Simulation summary

Within r²SCAN, O7Sn3Zn (P-1, no. 2) is found to have a calculated E_gap of 1.79 eV.